First-principles data

crystal	space group	theory	remark	total magnetic moment per atom [μB per atom]
Sn4Mn8Nb3Ta	Pm-3m	r2SCAN meta-GGA	-	1.4
niobium oxide phosphate (NbO(PO4))	C2/m	r2SCAN meta-GGA	-	0.0
CrMn2SbS6	C2/c	r2SCAN+rVV10	the magnetic order is undecided	0.7
Al12ScNi7Be2Na2O36	Pm	r2SCAN meta-GGA	the magnetic order is undecided	0.1
Ga5InN4	R3m	r2SCAN meta-GGA	-	0.0
Ba6Si	P2_1/m	r2SCAN meta-GGA	the magnetic order is undecided	0.1
HfPtAl	F-43m	r2SCAN meta-GGA	-	0.3
Y2SrBaS5	Pbam	r2SCAN meta-GGA	-	0.0
triberyllium dinitride (Be3N2)	P-3m1	r2SCAN meta-GGA	-	0.0
TiGaSbO6	P4_2nm	r2SCAN+rVV10	-	0.0
ScCu5O4	P2_1/c	r2SCAN meta-GGA	-	0.0
ScAs3S6	R3	r2SCAN+rVV10	-	0.0
Ni5PtO8	Immm	r2SCAN+U	-	0.0
Sc6Ge	C2/m	r2SCAN meta-GGA	-	0.0
SnSi5	P2/m	r2SCAN meta-GGA	-	0.0
Cu2PtP2	P1	r2SCAN+rVV10	-	0.0